With PBE+SOC, we obtain for rock-salt BaO [Fm-3m] (at 4 GPa) an electron band mass of 0.50 m_e. Experiment gives BaO (phase not stated) at ambient pressure an electron mass of 0.86 m_e (500 to 700 K, polaron, Hall mobility).
Calculations on Nb2TaHfN4 [P2/m] (at 7.5 GPa) with GGA-PBEsol yield an electronic DOS in a window of about ±0.2 eV centered on the Fermi energy of 0.382 states/eV per atom.